Crystal  Symmetry  Case  Theory  Remark  Result
CaMg3H4N4  P2  -  vdW-DF-cx  -  formation energy per atom -0.81 eV atom⁻¹
MgBeGe2P4  I-4  -  optPBE-vdW  -  formation energy per atom -0.30 eV atom⁻¹
trigonal Na2ZrF6  P-31m  -  r²SCAN  doubtful  electron effective mass 6.23 m0
rhombohedral Mg3Zn4Se7  R3  -  r²SCAN  -  formation energy per atom -1.10 eV atom⁻¹
monoclinic RbTaOBr4  C2  -  rSCAN  doubtful: it includes the strain energy of another functional's geometry  formation energy per atom -1.86 eV atom⁻¹
orthorhombic Zn2CdHgS3Se  Amm2  +2.25% isotropic strain within the (100) plane  GGA-PBEsol  -  V/N 23.3 Å³ per atom
trigonal WTiSe3Te  P3m1  (0001) biaxial strain, ε∥ = -4.5%, ε⊥ = 0  r2SCAN+D3(BJ)  -  DOS within ~0.4 eV of EF 0.376 states/eV per atom; strain energy 49.24 meV per atom; average of the two in-plane principal stresses (tension taken as positive) -8.214 GPa
Y3AlN  Pm-3m  -0.8% biaxial strain in the (111) plane  TM  -  calculated bandgap 0.00 eV
cubic MgS2  Pa-3  -2% isotropic strain within the (001) plane  r2SCAN+D3(BJ)  -  calculated bandgap 2.78 eV
WO2  Fm-3m  -0.5% biaxial strain in the (001) plane  PET-MAD-S 1.6 (machine-learned potential)  -  frequency of the lowest Γ-point optical mode (negative values denote imaginary frequencies) 414.0 cm⁻¹
orthorhombic WS3  Pmma  -  GGA-PBEsol  -  V/N 28.1 Å³ per atom
rhombohedral ZnHgPb2O6  R3  -  HSE  -  calculated bandgap 0.51 eV